Simulation summary

YAlF6 (Fm-3m)
functional: AM05
remark: doubtful: it includes the strain energy of another functional's geometry
ΔH_f: -3.8 eV/atom

InLiSeTe (#160)
functional: vdW-DF-C09
ΔH_f: -0.7 eV/atom

ordered GaTe0.5S0.5 (#12)
functional: PET-OMat-S+D3(BJ) (machine-learned potential)
ΔH_f: -0.5 eV/atom

CaSc2O4 (Fd-3m)
functional: MS0
ΔH_f: -3.6 eV/atom

AuHf (#129)
functional: MACE-MPA-0 (machine-learned potential)
ΔH_f: -0.5 eV/atom

SnTl2HgI4 (#12)
functional: MACE-MPA-0 (machine-learned potential)
ΔH_f: -0.7 eV/atom

Pb2Nb2O7 (Cmc21)
functional: DFT (LDA)
remark: doubtful: it includes the strain energy of another functional's geometry
ΔH_f: -2.4 eV/atom

Pd2ScZn2 (#12)
functional: WC
ΔH_f: -0.7 eV/atom